Calculated properties

With DD-PBE0 on HSE06 geometries, we obtain for the Cl-F pair (Cl_O–F_i) in monoclinic ZrO2 (charge +1, spin 1/2, on the O site with 3 Zr at a mean 2.09 Å, about C1 symmetry, nucleus: F with 3 Zr at 2.19 to 2.50 Å, 1 O at 2.40 Å and 1 Cl at 2.49 Å, part of the defect, 3.96 Å from the atom with the most spin) (remark: this charge is never the stable one) an isotropic part of the fluorine-19 hyperfine coupling of 7.29 MHz, an axial component b of the fluorine-19 hyperfine interaction (A∥ = a_iso + 2b) of 12.5 MHz and a net spin within the atom's Voronoi cell of 0.007 electrons.